First-principles data

| Formula | Space group | Case | Theory | Remark | Result |
|---|---|---|---|---|---|
| AlB2-type ScB2 | P6/mmm | - | DFT-HSE06 | - | density of states N(E) averaged over approximately EF ± 0.4 eV 0.219 states/eV per atom |
| MnTiF6 | Fm-3m | Cl substituting for F, 1 in 24 | DFT-PBEsol | - | net spin magnetization integrated over the cell 20 Bohr magnetons; maximum spin magnetic moment on a single atom 4.279 Bohr magnetons |
| Mg5RhAg | P4/mmm | Ni on the Rh site, site fraction 1/4 | DFT-PBEsol | - | density of states N(E) averaged over approximately EF ± 0.4 eV 0.426 states/eV per atom |
| ordered Hf1.5Ti4.5Ga2N | Fmmm | - | DFT-PBEsol | - | mean atomic volume 15.3 Å3/atom |
| CuAgSn2Zn2Mn2Se8 | C2 | - | SevenNet-0 (machine-learned potential) | - | shear sound speed (polycrystalline) 1.399 km s⁻¹; θD from elastic constants 158.3 K |
| ordered PtTeSe2.5S1.5 | P1 | - | HSE06+D3(BJ) | doubtful | theoretical band gap 0.27 eV |
| V5Cr | Cmmm | - | DFT-HSE06 | - | density of states N(E) averaged over approximately EF ± 0.4 eV 0.788 states/eV per atom |
| CuSnSb | P3m1 | - | DFT (LDA) | - | density of states N(E) averaged over approximately EF ± 0.4 eV 0.407 states/eV per atom |
| LaAlWO6 | P312 | (11-20) surface, 10.1 Å film | HISS+SOC | doubtful: it includes the strain energy of another functional's geometry | surface energy γ 1.17 J/m^2 |
| HfIr6Si4 | P-6m2 | neutral vacant Ir site (11-fold site), 33-atom supercell | HSEsol | - | density of states N(E) averaged over approximately EF ± 0.4 eV 0.228 states/eV per atom |
| Nb5Co4Ru2Pt | Imm2 | - | DFT (LDA) | doubtful: it includes the strain energy of another functional's geometry | E_f -0.21 eV per atom |
| Sc2TeS | P63/mmc | (11-20) surface, 3.8 Å film | DFT-HSE06 | - | density of states N(E) averaged over approximately EF ± 0.4 eV 0.546 states/eV per atom |
| Ba2NiF6 (0001) | P-3m1 | 9.0 Å slab | DFT-r2SCAN | - | theoretical band gap 3.58 eV |
| ScCuO2 | - | thin (11-20)-oriented layer, thickness t ≈ 10 Å | DFT (LDA) | - | conduction band minimum below the vacuum level 2.38 eV |
| ZrAu2Al (10-10) | P6_3/mmc | 11.5 Å slab | DFT-r2SCAN | - | work function 4.04 eV |
| Sc4SbTe3S | Cm | - | DFT (LDA) | doubtful: it includes the strain energy of another functional's geometry | enthalpy of mixing ΔH_mix from the C2/m end members Sc4SbTe4 and Sc4SbS4 15.26 meV atom⁻¹ |
| ordered Sn0.25Ge0.375Si0.375 | P3m1 | ε_biaxial = -1.5%, strain plane (0001) in the ordered-cell basis | AM05 | - | theoretical occupied-unoccupied gap 0.000 eV |
| Nb2W5 | R-3m | (0001) surface, 19.3 Å film | DFT-HSE06 | - | work function 4.27 eV |
| ilmenite-type NiTiO3 | - | Ag on the Ni site, site fraction 1/8 | r2SCAN+rVV10 | not the ground state; doubtful: it includes the strain energy of another functional's geometry | substitutional energy 3.29 eV |
| CaIn2Ga2 | I4/mmm | - | PET-OMat-S (machine-learned potential) | - | minimum optical phonon frequency ω_min at the Γ point (imaginary modes negative) 31.09 cm⁻¹ |
| Cs2Pd3S4 | Fmmm | (110) surface, 8.1 Å film | HISS | doubtful: the run may have ended in a false, metastable or unconverged electronic or spin state | theoretical band gap 0.00 eV |
| Ir3Zn2 | R-3m | Hg on the Zn site, site fraction 1/14 | r2SCAN+SOC | - | density of states N(E) averaged over approximately EF ± 0.4 eV 0.623 states/eV per atom |
| ZrTaIr2 | P4/mmm | - | DFT-PBEsol | - | density of states N(E) averaged over approximately EF ± 0.4 eV 0.742 states/eV per atom |
| YPd5Te | P4/mmm | - | DFT (LDA) | - | density of states N(E) averaged over approximately EF ± 0.4 eV 0.365 states/eV per atom |